Computed values

InScSb$_2$ (P3m1) / r2SCAN+rVV10 / magnetic moment 0.00 μB per atom